Calculated properties

N12 predicts that Hf4Fe4Ir2Rh2Al3In (Fmm2) has a volume of 14.5 Å³ per atom.

MACE-MPA-0 (machine-learned potential) gives Fe4MgRh5 (P4/mmm, No. 123) a volume of 14.0 Å³ per atom.

PET-OMAD-S (machine-learned potential) predicts that Cs2GeCl4Br2 (I4/mmm) has a volume of 30.8 Å³ per atom.

DFT (LDA) gives Bi2CuU (P4/nmm, No. 129) (remark: not the ground state) a volume of 22.7 Å³ per atom.